- tetragonal Ir5RuV4 (space group No. 123): DFT (r2SCAN) ωp 6.09 eV, RMS Fermi velocity 4.44 ×10⁵ m/s, electrical resistivity times electron MFP 6.39 ×10⁻¹⁶ Ω m², smallest principal plasma frequency 4.83 eV, Drude plasma energy (maximum over directions) 6.63 eV, product of resistivity and electron mean free path along the most favourable axis 5.17 ×10⁻¹⁶ Ω m²
- monoclinic Pd2Zn3Zr2 (space group No. 12): DFT (r2SCAN) ωp 3.73 eV, RMS Fermi velocity 3.96 ×10⁵ m/s, electrical resistivity times electron MFP 15.9 ×10⁻¹⁶ Ω m², smallest principal plasma frequency 3.22 eV, Drude plasma energy (maximum over directions) 4.25 eV, product of resistivity and electron mean free path along the most favourable axis 13.6 ×10⁻¹⁶ Ω m²
- orthorhombic CaCuGeSi2Sr (space group No. 69): DFT (r2SCAN) ωp 1.90 eV, RMS Fermi velocity 4.78 ×10⁵ m/s, electrical resistivity times electron MFP 66.5 ×10⁻¹⁶ Ω m², smallest principal plasma frequency 1.46 eV, Drude plasma energy (maximum over directions) 2.43 eV, product of resistivity and electron mean free path along the most favourable axis 42.2 ×10⁻¹⁶ Ω m²
- hexagonal Bi3Sc5 (space group No. 193): DFT (r2SCAN) ωp 2.14 eV, RMS Fermi velocity 2.64 ×10⁵ m/s, electrical resistivity times electron MFP 31.1 ×10⁻¹⁶ Ω m², smallest principal plasma frequency 1.82 eV, Drude plasma energy (maximum over directions) 2.67 eV, product of resistivity and electron mean free path along the most favourable axis 21.2 ×10⁻¹⁶ Ω m²